We ran r2SCAN + spin-orbit coupling on holes in Sr2(NO3)(OH)3 in P-62m (remark: The holes are so heavy that they may hop rather than move in bands, which the calculation assumes) and found that its Seebeck coefficient at 900 K (doping 1e+18 per cm³) is 890 μV/K, its Seebeck coefficient at 900 K (doping 1e+19 per cm³) is 691 μV/K, its Seebeck coefficient at 900 K (doping 1e+20 per cm³) is 493 μV/K and its Seebeck coefficient at 900 K (doping 1e+21 per cm³) is 295 μV/K.

We ran r2SCAN + spin-orbit coupling on electrons in Ga2TeS4 in I4/m and found that its Seebeck coefficient at 600 K (doping 1e+18 per cm³) is -688 μV/K, its Seebeck coefficient at 600 K (doping 1e+19 per cm³) is -490 μV/K, its Seebeck coefficient at 600 K (doping 1e+20 per cm³) is -296 μV/K and its Seebeck coefficient at 600 K (doping 1e+21 per cm³) is -122 μV/K.